DFT results

When the Ag(001)–MnP-structured NiSi(210) interface is calculated with r2SCAN+rVV10, the work of separation is 2.31 J/m², the work of adhesion (at most twice the metal's surface energy) is 2.31 J/m², the contact angle is 38 degrees and the spacing is 1.67 Å.

We ran r2SCAN+rVV10 on Ir(100) on a LaN(100) substrate (remark: this method failed a lab check: work of separation) and found that its work of separation is 2.59 J/m².

We ran r2SCAN+rVV10 on FeRh(111) on a ZrB2(0001) substrate and found that its work of separation is 4.82 J/m², its shortest distance across is 1.98 Å and its contact potential is -1.46 eV.

When monoclinic MoTe2(001) on a TiAl3(112) substrate is calculated with r2SCAN+rVV10, the work of separation is 0.89 J/m², the shortest distance across is 2.75 Å and the contact potential is 0.49 eV.